TiSe3 (titanium triselenide) [P2_1/m, #11]
functional: vdW-DF3-opt2
E_f: -0.86 eV per atom

Ca2V3O8 [C2/m]
functional: Boltzmann equation in r²SCAN
r2SCAN coherence fraction κ_C/(κ_P + κ_C) at 300 K: 13.33 %
mean relative phonon linewidth at 300 K (r2SCAN): 4.2 %

Mg3V2O8 [Cmce]
functional: r²SCAN+U+rVV10
elastic shear modulus: 72 GPa
Young modulus: 181 GPa

ThCo2Ga3 [P6/mmm, #191]
functional: r2SCAN
B_0: 131 GPa